First-principles data

Task: estimate the rev-vdW-DF2 result for In2Al2STe3 (P3m1, No. 156) (+1% (0001) biaxial strain).
Answer: computed band gap 0.3 eV

Task: estimate the vdW-DF result for N3Cl (chlorine azide) (Cmc21, No. 36).
Answer: computed band gap 1.9 eV

Task: estimate the HISS result for Sc3Ni2Cu (P-3m1, No. 164) (ε_biax = -2.4% in the (0001) plane, all other strains zero).
Answer: computed band gap 0.0 eV

Q: What does DFT-PBEsol give for Ga4B2P5Sb (P3m1, No. 156)?
A: The computed band gap is 0.0 eV.

Task: estimate the DFT-PBEsol result for ZrScZn4 (P63mc, No. 186).
Answer: computed band gap 0.0 eV

As measured, BiSCl (Pnma) has a band gap of 1.89 eV (SbSI type).
Q: What does r2SCAN+D3(BJ) give for demicheleite-(Cl) (BiSCl) (Pnma)?
A: The computed band gap is 2.2 eV.

Task: estimate the GW (G₀W₀@HSE06) result for Cs5AuAs2 (R-3m, No. 166).
Answer: computed band gap 1.7 eV

Task: estimate the DFT (r2SCAN) result for Ca2TiRh3 (R-3m, No. 166) (+2.4% (11-20) biaxial strain).
Answer: computed band gap 0.0 eV

In experiments on Xe (solid, Fm-3m) at ambient pressure, the band gap is 9.28 eV (exciton absorption spectrum).
Task: estimate the DSH result for Xe (xenon) (Im-3m, No. 229) (pressure: 4.5 GPa).
Answer: computed band gap 9.2 eV

In the lab, Cu2MnSnS4 (stannite, I-42m) shows a band gap of 1.59 eV (direct).
Q: What does HISS give for Cu2MnSnS4 (copper manganese tin sulfide) (Fmm2, No. 42)?
A: The computed band gap is 2.1 eV.

Q: What does hybrid DFT (HSE06) give for Co3Ge (Fm-3m)?
A: The computed band gap is 0.0 eV.

Task: estimate the hybrid DFT (HSE06) result for Li2SnTe3 (Cm, No. 8) (Cm atomic arrangement).
Answer: computed band gap 0.7 eV

Q: What does GW (G₀W₀@HSE06) give for CoSnF6 (I4/m, No. 87) (ferromagnetic (101) sheets with alternating magnetization) (remark: doubtful: the cells may differ in a second way, such as a distortion that only some of them made, so their differences needn't come from the stated change)?
A: The computed band gap is 5.6 eV.

Q: What does DFT-PBEsol give for CrIr3 (P63/mmc, No. 194) (under uniaxial strain of +0.75% in the [0001] direction)?
A: The computed band gap is 0.0 eV.

Q: What does DFT (r2SCAN) give for Ru4Rh3Co (Pm, No. 6)?
A: The computed band gap is 0.0 eV.

Task: estimate the vdW-DF2 result for CaSiF6 (calcium hexafluorosilicate) (R-3, No. 148) (under uniaxial strain of -2% in the [0001] direction).
Answer: computed band gap 7.3 eV